Calculated properties

r2SCAN+rVV10 gives methanol on clean Pd(111) (not dissociated, surface concentration 0.95E14 cm-2) a d_min(O_ads-Pd_surf) of 2.28 angstrom, a largest C-O bond length change, adsorbed minus free molecule of 0.018 angstrom, a largest O-H bond length change, adsorbed minus free molecule of 0.007 angstrom and a largest C-H bond length change, adsorbed minus free molecule of -0.003 angstrom.